Computed values

SiO2(101) (α-cristobalite, 4.9 single silanols/nm²), band of the Hf-O stretch of OH bonded to two Hf (mixed with the skeletal bend at Hf bonded to three Cl and two O; one mode per cell) at the reacting site after the step Hf-O-H* + HfCl4 → Hf-O-HfCl3* + HCl (earlier: HfCl4 binds at O-H and loses Cl as HCl, then H2O replaces the grafted group's Cl with OH, releasing HCl (three times)), in-plane cell area of 1.6 nm² by r²SCAN+rVV10 (remark: not checked against measurements; the product may have lower forms) => surface-normal component of the infrared intensity per cell 0.6 km/mol